Simulation summary

* Ni2AgAl3 (P4/mmm, No. 123): r²SCAN energy of formation -0.46 eV/atom
* Pt3Zn2 (R-3m, No. 166): SevenNet-l3i5 (machine-learned potential) energy of formation -0.41 eV/atom